Formula; Symmetry; Method; Result
Ni2Pt3; P-1; r2SCAN; average volume per atom 13.7 A^3/atom
CoPd3; P-6m2; r2SCAN; "D_calc 11.13 g/cm³; energy relative to competing phases 39 meV/atom; atomization energy per atom 4.24 eV per atom; DOS at EF 1.01 per eV per atom"
TaNb2O5; P-1; r2SCAN; E_form -2.73 eV per atom
ordered Sc0.75Al0.25N(01-18) surface; R-3m; r2SCAN; ionization potential 3.87 eV